First-principles data

compound & symmetry & functional & result \\
\hline
AlCr3VS8 & R3m & HSE06 & calculated smallest direct band-gap energy E$_g$,dir 1.47 eV \\
NH4MgBr3 & P63 & HSE06 & calculated smallest direct band-gap energy E$_g$,dir 5.47 eV; calculated band-gap energy (incl. SOC) 5.36 eV \\
Rb3PtO2 & Pnnm & HSE06 & calculated smallest direct band-gap energy E$_g$,dir 1.74 eV \\
CuNa$_2$KH$_4$ & I$\bar{4}$, No. 82 & HSE06 & calculated smallest direct band-gap energy E$_g$,dir 3.00 eV; calculated band-gap energy (incl. SOC) 2.56 eV \\